Relaxed structures from a DFT study of interstitial Ni at the Si core of the Frank partial of vacancy type in SiC (P63mc)

They can include metastable forms and reference structures, such as a clean host or a free molecule. Learned potentials proposed many of the starting structures, and made any amorphous part.

The defect in the dipole's cell (C360NiSi360, charge +1, net moment 1 μB), relaxed in r2SCAN:
721
Lattice="15.9459 -19.0004 0.0069 16.0182 19.0004 0.1043 0 0 12.3107" pbc="T T T"
Si 21.261 -10.892 0.045
C 15.935 -9.065 0.032
Si 19.471 -8.435 0.05
C 21.249 -9.003 0.053
C 14.198 -6.479 0.051
C 19.48 -6.548 0.073
Si 15.984 -5.924 0.069
Si 21.233 -5.872 0.076
C 16.035 -4.056 0.106
C 21.253 -4.004 0.096
C 10.71 -3.701 0.068
Si 17.798 -3.437 0.112
Si 12.552 -3.333 0.105
C 8.99 2.857 0.121
Si 21.247 3.997 0.148
C 10.688 5.59 0.118
Si 7.114 5.736 0.068
C 16.013 5.922 0.125
C 21.274 5.858 0.107
Si 12.457 6.356 0.121
Si 17.771 6.566 0.116
C 7.121 7.642 0.066
C 12.465 8.233 0.098
C 17.769 8.459 0.091
Si 10.655 8.655 0.089
Si 15.993 9.063 0.092
C 10.658 10.537 0.069
C 17.882 -1.565 0.152
C 12.696 -1.509 0.188
Si 10.984 -0.873 0.237
Si 16.14 -0.936 0.163
Si 21.369 -0.915 0.151
C 16.132 0.927 0.196
Si 14.395 1.544 0.21
Si 19.544 1.551 0.225
C 14.299 3.402 0.164
C 19.496 3.421 0.158
Si 10.736 3.733 0.156
Si 16.036 4.049 0.155
C 11.047 0.915 0.296
C 21.284 0.916 0.307
Si 9.226 1.019 0.4
Si 6.354 0.233 1.222
C 4.487 -0.355 1.343
C 25.256 0.465 1.341
C 7.997 -3.311 1.405
C 2.62 -2.899 1.443
Si 4.453 -2.302 1.416
Si 0.782 0.33 1.423
C 16.776 -16.748 1.467
C 18.614 -14.199 1.519
C 13.228 -14.022 1.499
Si 15.029 -13.476 1.512
Si 20.403 -13.521 1.548
C 15.039 -11.559 1.542
C 9.726 -11.077 1.517
Si 13.285 -10.805 1.536
C 7.943 -8.373 1.5
Si 11.514 -8.132 1.538
C 6.162 -5.667 1.475
Si 7.969 -5.215 1.461
Si 24.237 -1.107 1.537
C 30.881 -0.301 1.534
Si 27.177 0.542 1.472
C 6.347 2.282 1.479
Si 2.661 2.881 1.468
C 20.397 -11.592 1.574
Si 18.605 -10.994 1.562
C 18.596 -9.095 1.581
C 13.266 -8.916 1.554
C 23.92 -8.762 1.601
Si 16.83 -8.451 1.577
Si 22.114 -8.315 1.596
C 16.845 -6.563 1.605
C 22.116 -6.446 1.611
C 11.521 -6.253 1.556
Si 18.61 -5.936 1.615
Si 13.341 -5.824 1.592
Si 23.861 -5.725 1.601
C 18.649 -4.063 1.644
C 13.401 -3.977 1.639
C 23.843 -3.902 1.597
Si 20.398 -3.406 1.643
Si 9.817 -3.008 1.61
Si 25.494 -2.993 1.591
C 29.101 -2.941 1.565
C 27.36 2.537 1.558
Si 29.182 3.042 1.573
Si 8.038 3.299 1.633
Si 23.873 3.816 1.575
C 8.026 5.207 1.619
C 23.929 5.662 1.587
Si 25.748 6.03 1.6
Si 9.774 6.079 1.647
Si 20.413 6.514 1.643
C 9.791 7.962 1.629
Si 7.977 8.358 1.606
C 15.123 8.41 1.635
C 20.416 8.396 1.621
Si 23.99 8.74 1.607
Si 13.327 8.916 1.632
Si 18.654 9.076 1.625
C 13.316 10.816 1.608
C 18.64 10.976 1.606
Si 11.508 11.271 1.602
Si 22.2 11.424 1.601
Si 16.858 11.625 1.604
C 11.493 13.19 1.589
C 16.838 13.552 1.582
Si 13.211 14.066 1.581
Si 18.637 14.175 1.575
Si 14.963 16.758 1.553
Si 15.186 -3.415 1.651
C 15.285 -1.553 1.7
C 20.503 -1.545 1.685
Si 13.556 -0.917 1.726
Si 18.741 -0.938 1.696
Si 16.965 1.558 1.734
C 11.683 3.313 1.707
C 16.9 3.434 1.697
C 22.092 3.366 1.69
Si 13.414 3.978 1.698
Si 18.643 4.054 1.692
C 13.374 5.828 1.664
C 18.642 5.93 1.659
Si 15.127 6.523 1.659
C 9.952 -1.179 1.805
C 13.574 0.923 1.759
C 18.705 0.926 1.755
Si 11.833 1.499 1.81
Si 22.169 1.522 1.883
C 8.766 -0.069 2.046
C 7.28 -0.557 2.611
Si 24.476 1.288 2.824
Si 7.179 -2.505 2.899
Si 3.563 0.308 2.915
C 14.034 -16.68 3.004
Si 15.87 -16.088 3.012
C 15.91 -14.164 3.046
Si 12.378 -13.273 3.041
Si 8.845 -7.835 3.039
C 8.832 -5.939 3.018
Si 5.311 -4.942 3.006
C 5.342 -2.999 2.966
C 1.71 -0.322 2.952
C 28.051 -0.264 3.044
C 3.583 2.239 2.998
Si 5.403 2.906 3.026
Si 17.711 -13.551 3.062
C 17.714 -11.633 3.093
C 12.381 -11.364 3.069
Si 15.942 -10.959 3.086
Si 21.26 -10.892 3.121
Si 10.634 -10.547 3.057
C 15.935 -9.065 3.108
C 21.249 -9.003 3.129
C 10.6 -8.66 3.069
Si 14.179 -8.354 3.1
Si 19.471 -8.435 3.126
Si 24.793 -8.062 3.14
C 14.198 -6.479 3.128
C 19.48 -6.548 3.149
C 24.796 -6.188 3.138
Si 15.984 -5.924 3.146
Si 10.662 -5.563 3.095
Si 26.515 -5.299 3.132
C 10.71 -3.701 3.145
C 26.49 -3.364 3.128
Si 22.989 -3.324 3.135
Si 28.141 -2.344 3.095
C 23.17 -1.427 3.113
Si 29.951 0.366 3.07
C 24.696 3.107 3.09
Si 26.537 3.358 3.101
C 5.38 4.867 3.079
C 26.596 5.274 3.13
Si 7.114 5.735 3.144
Si 23.069 6.346 3.136
C 7.121 7.642 3.142
C 23.073 8.218 3.144
C 10.658 10.537 3.14
C 21.301 10.854 3.143
C 15.975 10.969 3.146
Si 14.177 11.521 3.137
Si 19.537 11.588 3.14
C 14.15 13.464 3.112
C 19.525 13.509 3.118
Si 15.927 14.181 3.116
C 15.891 16.116 3.097
Si 17.722 16.754 3.083
Si 21.233 -5.871 3.152
C 16.035 -4.056 3.184
C 21.254 -4.004 3.173
Si 17.798 -3.437 3.189
Si 12.551 -3.333 3.182
C 17.883 -1.564 3.23
Si 16.141 -0.936 3.241
Si 21.37 -0.914 3.232
C 8.99 2.857 3.198
C 14.299 3.402 3.242
C 19.495 3.421 3.235
Si 10.736 3.733 3.233
Si 16.036 4.049 3.232
Si 21.247 3.999 3.223
C 10.688 5.59 3.194
C 16.013 5.922 3.202
C 21.274 5.859 3.183
Si 12.457 6.356 3.198
Si 17.772 6.566 3.194
C 12.465 8.233 3.175
C 17.769 8.459 3.169
Si 10.655 8.656 3.163
Si 21.318 8.964 3.155
Si 15.993 9.064 3.169
C 12.696 -1.51 3.266
Si 10.984 -0.873 3.315
C 16.134 0.927 3.274
Si 14.396 1.544 3.287
Si 19.546 1.551 3.303
C 11.046 0.914 3.374
C 21.286 0.917 3.386
Si 9.226 1.019 3.477
Si 6.355 0.233 4.299
C 4.489 -0.355 4.42
C 25.255 0.474 4.419
C 16.78 -16.744 4.546
Si 7.969 -5.215 4.538
C 7.997 -3.311 4.483
C 2.623 -2.9 4.519
Si 4.456 -2.302 4.493
Si 0.787 0.332 4.5
Si 27.175 0.59 4.544
Si 2.664 2.883 4.545
C 18.616 -14.196 4.597
C 13.231 -14.009 4.575
Si 15.033 -13.468 4.589
Si 20.405 -13.52 4.624
C 15.041 -11.554 4.62
C 9.726 -11.072 4.592
Si 18.607 -10.992 4.638
Si 13.286 -10.802 4.611
C 13.266 -8.914 4.631
C 7.942 -8.372 4.577
Si 11.514 -8.132 4.615
C 11.521 -6.253 4.634
C 6.162 -5.667 4.553
C 29.114 -2.989 4.621
Si 24.245 -1.105 4.62
C 30.878 -0.298 4.616
C 6.347 2.283 4.556
C 27.359 2.572 4.628
Si 29.187 3.063 4.646
Si 23.871 3.824 4.647
Si 13.221 14.014 4.64
Si 14.969 16.756 4.636
C 20.398 -11.591 4.651
C 18.597 -9.094 4.658
C 23.918 -8.767 4.675
Si 16.83 -8.45 4.654
Si 22.113 -8.318 4.672
C 16.846 -6.562 4.682
C 22.113 -6.448 4.687
Si 18.611 -5.936 4.692
Si 13.341 -5.824 4.669
Si 23.856 -5.731 4.675
C 18.651 -4.063 4.722
C 13.401 -3.977 4.717
C 23.837 -3.908 4.674
Si 15.186 -3.415 4.728
Si 20.4 -3.406 4.721
Si 9.817 -3.008 4.687
Si 25.485 -3.01 4.661
Si 8.039 3.299 4.71
C 8.026 5.208 4.696
C 23.929 5.667 4.661
C 13.374 5.828 4.741
C 18.643 5.929 4.736
Si 25.746 6.038 4.669
Si 9.774 6.079 4.724
Si 15.128 6.522 4.736
Si 20.414 6.514 4.72
C 9.792 7.961 4.705
Si 7.976 8.355 4.681
C 15.125 8.408 4.712
C 20.417 8.396 4.698
Si 23.989 8.741 4.684
Si 13.329 8.912 4.708
Si 18.655 9.075 4.703
C 13.319 10.812 4.681
C 18.64 10.975 4.683
Si 11.508 11.255 4.673
Si 22.2 11.424 4.679
Si 16.858 11.622 4.68
C 11.493 13.167 4.66
C 16.837 13.549 4.658
Si 18.637 14.173 4.652
C 15.284 -1.553 4.777
C 20.504 -1.544 4.765
Si 13.556 -0.917 4.803
Si 18.741 -0.938 4.774
C 13.574 0.923 4.836
C 18.706 0.927 4.832
Si 16.966 1.558 4.812
C 11.683 3.313 4.784
C 16.901 3.434 4.775
C 22.091 3.371 4.767
Si 13.414 3.978 4.775
Si 18.644 4.054 4.769
C 9.952 -1.179 4.883
Si 11.833 1.499 4.887
Si 22.166 1.528 4.963
C 8.766 -0.069 5.124
C 7.28 -0.557 5.689
Si 24.46 1.309 5.886
C 5.342 -2.999 6.043
Si 7.179 -2.505 5.977
C 1.715 -0.321 6.029
Si 3.568 0.31 5.992
C 14.061 -16.627 6.081
Si 15.888 -16.062 6.09
C 15.92 -14.146 6.124
Si 17.718 -13.541 6.139
Si 12.382 -13.26 6.117
C 12.383 -11.356 6.147
Si 10.634 -10.545 6.135
C 10.599 -8.659 6.147
Si 8.845 -7.835 6.117
C 8.831 -5.938 6.095
Si 5.311 -4.942 6.084
Si 28.135 -2.674 6.149
C 28.076 0.03 6.128
Si 29.98 0.445 6.135
C 3.585 2.24 6.075
Si 5.404 2.907 6.103
C 17.719 -11.626 6.171
Si 15.945 -10.954 6.163
Si 21.261 -10.892 6.199
C 15.936 -9.062 6.186
C 21.249 -9.003 6.207
Si 14.179 -8.353 6.178
Si 19.471 -8.435 6.204
Si 24.786 -8.078 6.217
C 14.198 -6.478 6.206
C 19.481 -6.547 6.227
C 24.782 -6.211 6.215
Si 15.984 -5.924 6.224
Si 21.233 -5.872 6.23
Si 10.661 -5.562 6.172
Si 26.494 -5.368 6.206
C 10.71 -3.701 6.223
C 26.454 -3.463 6.197
Si 22.992 -3.324 6.214
C 23.175 -1.425 6.192
C 24.695 3.123 6.162
Si 26.529 3.403 6.161
C 5.381 4.868 6.157
C 26.596 5.3 6.203
Si 7.115 5.735 6.221
Si 23.071 6.346 6.214
C 7.122 7.641 6.219
C 23.074 8.219 6.222
C 17.771 8.457 6.246
Si 10.655 8.65 6.241
Si 21.319 8.964 6.233
Si 15.995 9.059 6.246
C 10.656 10.53 6.217
C 21.301 10.854 6.22
C 15.978 10.963 6.224
Si 14.18 11.505 6.214
Si 19.537 11.587 6.218
C 14.151 13.447 6.191
C 19.524 13.509 6.196
Si 15.93 14.17 6.194
C 15.902 16.11 6.169
Si 17.733 16.754 6.158
C 16.035 -4.056 6.261
C 21.256 -4.003 6.251
Si 17.798 -3.437 6.267
Si 12.551 -3.333 6.26
C 17.882 -1.564 6.307
C 12.696 -1.509 6.343
Si 16.14 -0.936 6.318
Si 21.372 -0.913 6.31
C 8.989 2.857 6.275
C 14.299 3.402 6.319
C 19.496 3.422 6.313
Si 10.736 3.733 6.31
Si 16.036 4.048 6.31
Si 21.248 4 6.302
C 10.688 5.59 6.272
C 16.014 5.921 6.279
C 21.275 5.859 6.261
Si 12.458 6.355 6.275
Si 17.773 6.565 6.271
C 12.466 8.232 6.252
Si 10.984 -0.873 6.392
C 16.133 0.927 6.35
Si 14.395 1.544 6.364
Si 19.546 1.551 6.382
C 11.047 0.915 6.451
C 21.289 0.918 6.467
Si 9.226 1.02 6.555
Si 6.356 0.233 7.378
C 4.489 -0.355 7.499
C 25.22 0.515 7.489
C 16.786 -16.737 7.623
C 6.162 -5.667 7.631
Si 7.969 -5.215 7.616
C 7.997 -3.311 7.561
C 2.623 -2.9 7.598
Si 4.457 -2.302 7.572
Si 0.8 0.338 7.577
Si 27.093 0.786 7.598
C 6.347 2.283 7.634
Si 2.669 2.886 7.623
C 18.619 -14.193 7.674
C 13.238 -13.99 7.654
Si 15.04 -13.456 7.667
Si 20.407 -13.518 7.703
C 20.4 -11.59 7.73
C 15.044 -11.546 7.698
C 9.727 -11.072 7.672
Si 18.609 -10.989 7.717
Si 13.287 -10.799 7.691
C 18.598 -9.092 7.736
C 13.266 -8.913 7.71
C 7.942 -8.372 7.655
Si 16.83 -8.449 7.732
Si 11.514 -8.131 7.693
C 11.52 -6.253 7.712
Si 13.341 -5.824 7.747
C 29.153 -3.076 7.717
Si 25.5 -3.013 7.748
Ni 28.357 -1.155 7.747
Si 24.258 -1.099 7.691
C 30.885 -0.284 7.69
C 27.353 2.673 7.713
Si 29.203 3.094 7.728
Si 23.874 3.823 7.73
C 23.93 5.667 7.742
C 11.484 13.147 7.744
C 16.837 13.547 7.737
Si 13.219 13.953 7.735
Si 18.638 14.173 7.73
Si 15.009 16.739 7.709
C 23.917 -8.773 7.756
Si 22.112 -8.319 7.751
C 16.846 -6.562 7.76
C 22.113 -6.449 7.766
Si 18.611 -5.936 7.77
Si 23.855 -5.733 7.756
C 18.65 -4.063 7.799
C 13.401 -3.977 7.794
C 23.845 -3.907 7.753
Si 15.186 -3.415 7.806
Si 20.399 -3.406 7.798
Si 9.817 -3.008 7.765
C 20.501 -1.545 7.84
Si 8.039 3.299 7.788
C 22.093 3.37 7.846
Si 18.644 4.054 7.848
C 8.026 5.208 7.774
C 13.374 5.828 7.819
C 18.643 5.929 7.814
Si 25.747 6.039 7.755
Si 9.775 6.078 7.803
Si 15.128 6.52 7.815
Si 20.414 6.513 7.799
C 9.792 7.96 7.784
Si 7.976 8.351 7.761
C 15.126 8.406 7.79
C 20.417 8.395 7.777
Si 23.99 8.741 7.763
Si 13.331 8.909 7.787
Si 18.656 9.074 7.781
C 13.321 10.808 7.763
C 18.641 10.974 7.761
Si 11.506 11.239 7.757
Si 22.2 11.424 7.757
Si 16.858 11.619 7.759
C 15.284 -1.553 7.855
Si 13.556 -0.917 7.881
Si 18.739 -0.938 7.851
C 13.574 0.923 7.913
C 18.703 0.926 7.909
Si 16.964 1.558 7.889
C 11.683 3.313 7.862
C 16.9 3.434 7.852
Si 13.414 3.978 7.853
C 9.952 -1.179 7.961
Si 11.833 1.5 7.965
Si 22.159 1.527 8.052
C 8.766 -0.069 8.201
C 7.28 -0.557 8.767
Si 24.448 1.306 9
C 5.342 -2.999 9.122
Si 7.18 -2.505 9.055
C 1.715 -0.321 9.108
Si 3.568 0.31 9.071
C 14.066 -16.617 9.158
Si 15.891 -16.057 9.168
C 15.922 -14.143 9.201
Si 17.72 -13.54 9.218
Si 12.382 -13.261 9.201
C 17.719 -11.625 9.249
C 12.383 -11.356 9.226
Si 15.945 -10.954 9.243
Si 10.634 -10.546 9.216
C 10.599 -8.659 9.226
Si 8.845 -7.835 9.195
C 8.831 -5.939 9.173
Si 5.311 -4.942 9.162
C 28.085 0.09 9.177
Si 29.993 0.459 9.238
C 3.585 2.24 9.154
Si 5.405 2.907 9.182
C 5.381 4.868 9.235
Si 17.733 16.754 9.24
Si 21.261 -10.892 9.278
C 15.936 -9.062 9.265
C 21.249 -9.003 9.286
Si 14.179 -8.353 9.257
Si 19.471 -8.435 9.283
Si 24.786 -8.08 9.297
C 14.198 -6.478 9.284
C 19.481 -6.547 9.306
C 24.78 -6.213 9.296
Si 15.984 -5.924 9.302
Si 21.233 -5.872 9.309
Si 10.661 -5.563 9.25
Si 26.493 -5.373 9.297
C 16.035 -4.056 9.339
C 21.256 -4.003 9.328
C 10.71 -3.701 9.301
C 26.453 -3.471 9.292
Si 17.798 -3.437 9.344
Si 12.551 -3.333 9.338
Si 22.991 -3.323 9.289
Si 28.142 -2.706 9.294
C 23.173 -1.422 9.259
C 24.696 3.121 9.25
Si 26.529 3.399 9.282
C 26.596 5.298 9.296
Si 7.115 5.735 9.301
C 21.275 5.859 9.34
Si 23.071 6.345 9.295
Si 17.772 6.565 9.349
C 7.122 7.641 9.299
C 12.467 8.232 9.331
C 23.074 8.218 9.301
C 17.771 8.457 9.324
Si 10.655 8.65 9.322
Si 21.319 8.964 9.311
Si 15.995 9.059 9.325
C 10.656 10.53 9.302
C 21.302 10.854 9.298
C 15.978 10.963 9.303
Si 14.18 11.505 9.303
Si 19.537 11.587 9.296
C 14.15 13.447 9.286
C 19.524 13.509 9.274
Si 15.93 14.17 9.274
C 15.902 16.11 9.253
C 17.882 -1.565 9.385
C 12.696 -1.509 9.421
Si 16.14 -0.936 9.396
Si 21.368 -0.914 9.384
C 16.132 0.927 9.429
Si 14.395 1.544 9.443
C 8.989 2.858 9.354
C 14.299 3.402 9.397
C 19.496 3.421 9.391
Si 10.736 3.733 9.389
Si 16.036 4.048 9.388
Si 21.247 3.999 9.381
C 10.688 5.59 9.351
C 16.014 5.921 9.358
Si 12.458 6.354 9.354
Si 10.984 -0.873 9.47
C 11.047 0.915 9.529
C 21.273 0.915 9.544
Si 19.539 1.55 9.46
Si 9.226 1.02 9.633
Si 6.355 0.233 10.456
C 7.997 -3.311 10.639
C 4.489 -0.355 10.577
C 25.253 0.475 10.573
C 16.781 -16.742 10.7
C 13.232 -14.007 10.734
Si 15.034 -13.466 10.746
C 7.942 -8.373 10.733
C 6.162 -5.667 10.708
Si 7.969 -5.215 10.694
C 2.623 -2.9 10.677
Si 4.456 -2.302 10.65
Si 0.789 0.333 10.656
Si 27.166 0.617 10.717
C 6.347 2.283 10.712
Si 2.666 2.883 10.702
C 18.616 -14.196 10.752
Si 20.405 -13.519 10.781
C 15.042 -11.553 10.775
C 20.398 -11.591 10.808
C 9.726 -11.073 10.752
Si 18.607 -10.992 10.796
Si 13.286 -10.802 10.77
C 18.597 -9.093 10.815
C 13.266 -8.915 10.788
C 23.918 -8.768 10.837
Si 16.83 -8.45 10.811
Si 22.113 -8.318 10.83
Si 11.514 -8.132 10.772
C 16.845 -6.562 10.838
C 22.113 -6.448 10.845
C 11.521 -6.253 10.789
Si 18.61 -5.936 10.848
Si 13.341 -5.824 10.825
Si 23.855 -5.731 10.837
C 23.836 -3.908 10.831
Si 9.817 -3.008 10.843
Si 25.484 -3.011 10.833
C 29.119 -3.003 10.827
Si 24.246 -1.106 10.764
C 30.88 -0.296 10.764
C 27.357 2.58 10.803
Si 29.188 3.067 10.811
Si 23.872 3.82 10.812
C 23.929 5.665 10.823
Si 25.747 6.036 10.839
Si 7.976 8.354 10.841
Si 23.99 8.741 10.842
C 13.32 10.811 10.845
C 18.64 10.975 10.839
Si 11.508 11.253 10.842
Si 22.2 11.424 10.835
Si 16.858 11.622 10.838
C 11.493 13.165 10.829
C 16.837 13.549 10.816
Si 13.223 14.008 10.835
Si 18.637 14.173 10.809
Si 14.97 16.755 10.78
C 18.65 -4.063 10.876
C 13.401 -3.977 10.872
Si 15.186 -3.415 10.884
Si 20.399 -3.407 10.876
C 15.284 -1.553 10.933
C 20.502 -1.546 10.917
Si 18.739 -0.938 10.928
Si 8.039 3.299 10.866
C 11.683 3.313 10.94
C 16.9 3.434 10.931
C 22.092 3.367 10.923
Si 13.414 3.978 10.931
Si 18.643 4.054 10.925
C 8.026 5.208 10.853
C 13.374 5.828 10.898
C 18.642 5.929 10.892
Si 9.775 6.079 10.881
Si 15.128 6.522 10.893
Si 20.414 6.513 10.877
C 9.792 7.961 10.864
C 15.125 8.407 10.869
C 20.417 8.395 10.854
Si 13.329 8.912 10.867
Si 18.655 9.075 10.859
C 9.952 -1.179 11.038
Si 13.556 -0.917 10.958
C 13.574 0.923 10.991
C 18.701 0.926 10.989
Si 11.833 1.499 11.043
Si 16.963 1.558 10.968
Si 22.165 1.522 11.116
C 8.766 -0.069 11.279
C 7.28 -0.557 11.844
Si 7.179 -2.505 12.133
Si 3.564 0.309 12.149
Si 24.472 1.288 12.065
C 14.034 -16.678 12.234
Si 15.871 -16.087 12.245
Si 5.311 -4.942 12.239
C 5.342 -2.999 12.2
C 1.71 -0.321 12.185
C 3.583 2.239 12.232
C 15.91 -14.163 12.279
Si 17.711 -13.55 12.295
Si 12.378 -13.273 12.278
C 17.715 -11.632 12.326
C 12.381 -11.364 12.303
Si 15.942 -10.958 12.321
Si 10.634 -10.547 12.294
C 10.6 -8.66 12.304
Si 14.179 -8.354 12.334
Si 8.845 -7.835 12.272
C 8.832 -5.939 12.251
Si 10.662 -5.563 12.328
Si 28.141 -2.348 12.335
C 23.169 -1.427 12.338
C 28.053 -0.261 12.253
Si 29.952 0.368 12.302
Si 5.403 2.906 12.26
C 24.695 3.107 12.327
C 5.38 4.867 12.313
C 15.892 16.117 12.326
Si 17.723 16.754 12.316
Si 24.793 -8.062 12.375
C 24.796 -6.189 12.372
Si 26.515 -5.3 12.37
C 26.489 -3.365 12.36
Si 22.988 -3.325 12.37
Si 26.536 3.361 12.35
C 26.596 5.275 12.371
Si 23.07 6.344 12.372
C 23.073 8.217 12.378
Si 21.319 8.964 12.389
C 21.302 10.854 12.376
C 15.976 10.968 12.381
Si 14.177 11.52 12.382
Si 19.537 11.588 12.374
C 14.151 13.461 12.368
C 19.525 13.509 12.352
Si 15.927 14.18 12.352
